Computed values

r2SCAN on HSE06 geometries predicts that V_N-Si_Al in wurtzite AlN (charge -1, spin 1/2, about Cs symmetry, nucleus: N with 1 Si at 1.87 Å and 3 Al at 1.90 to 1.93 Å, 4.13 Å from the atom with the most spin, mean of 2 alike) has an e²Qq/h (¹⁴N) of 1.03 MHz and a Voronoi spin population of the atom of 0.023 electrons.